PbRu/HfO$_{2}$ | DFT (r2SCAN) (remark: a learned potential made the glass; this method failed a lab check: effective work function on HfO₂) | metal gate effective work function: 4.041 eV
amorphous SiO$_{2}$/largely crystalline HfO$_{2}$ with a layer of Dy-La oxide containing 50% Dy and 50% La | DFT (r2SCAN) (remark: a learned potential made the glass) | threshold voltage shift ΔV$_{th}$: -0.479 V | added thickness: 2.745 Å | excess energy per cation over the crystalline oxide: -0.327 eV